Simulation summary

| Formula | Space group | Case | Theory | Result |
|---|---|---|---|---|
| Ba₂LiAgCu₂As₄ | P-4m2 | - | DFT (r2SCAN) | DOS near EF (about ±0.4 eV) 0.367 states/eV per atom; energy relative to the composition-weighted average of BaAgCuAs₂ and BaLiCuAs₂ in their P4/nmm forms -12.86 meV per atom |
| Nb₂C | P-3m1 | niobium-site antimony (Sb_Nb), on 1 of 18 sublattice sites | r²SCAN-L | DOS near EF (about ±0.4 eV) 0.394 states/eV per atom |
| Mo5Pt4 | I4/mmm | neutral Pt vacancy, 27-atom cell | r²SCAN+SOC | DOS near EF (about ±0.4 eV) 0.830 states/eV per atom |
| AuZn | P2₁3 | neutral vacancy on the gold sublattice (V_Au), 32-atom host supercell | DFT (PBEsol) | DOS near EF (about ±0.4 eV) 0.280 states/eV per atom |
| NbPtSeSTe₂ | - | two-dimensional (2D) nanosheet | DFT-LDA | DOS near EF (about ±0.4 eV) 0.501 states/eV per atom; alloy formation energy referenced to the corresponding NbPtSe₂Te₂ and NbPtS₂Te₂ sheets 4.554 meV per atom |
| Ba2Pt8As | Cm | neutral Ba vacancy, 33-atom cell | hybrid DFT (HSE06) | DOS near EF (about ±0.4 eV) 0.399 states/eV per atom |
| Y₂Sc₂O | P4/mmm | - | r²SCAN+rVV10 | DOS near EF (about ±0.4 eV) 1.043 states/eV per atom |
| AgAl₅ | P3m1 | silver-site copper (Cu_Ag) (site 2 of 2), on 1 of 8 sublattice sites | r²SCAN+D4 | DOS near EF (about ±0.4 eV) 0.344 states/eV per atom |